- AgAu₃ (P6₃/mmc), neutral gold vacancy, 24-atom simulation cell: DFT-r2SCAN mean outward shift of the defect site's first shell of neighbours -0.043 Å, largest shift of a host atom 0.093 Å
- Bi₄Sb₂SeTe₈ (Cm), ultrathin sheet, 2-layer slab: BEEF-vdW theoretical smallest direct gap 0.633 eV
- BaRh2P2 (I4/mmm), Fe substituting for Rh, 1 in 10: N12 substitution energy -0.01 eV
- AlGa₂BP₄ (P3m1), neutral gallium vacancy (site 1 of 2), 32-atom supercell, elemental reference states: r²SCAN+rVV10 (remark: doubtful) formation energy 3.89 eV